DFT results

thortveitite-type indium germanate (C2/m)
functional: GGA-PBE
average electron effective mass: 0.22 m_e